Calculated properties

crystal  space group  theory  net spin moment [Bohr magnetons per atom]
Ba₂TaO₄  I4/mmm, tetragonal  r²SCAN  0.00
CdZnSn₂Sb₄  I-4, tetragonal  r²SCAN  0.00